Calculated properties

Compound	Space group	Method	Result
Hf5RuZn4	#123	r2SCAN	interband contribution to ε2 at 0.5 eV 39; interband contribution to ε2 at 0.75 eV 32; interband contribution to ε2 at 1 eV 32; interband contribution to ε2 at 1.25 eV 27; interband contribution to ε2 at 1.5 eV 28; interband contribution to ε2 at 2 eV 28
La2YPt4Ga3	#115	r2SCAN	interband contribution to ε2 at 3 eV 9.1; interband contribution to ε2 at 5 eV 8.8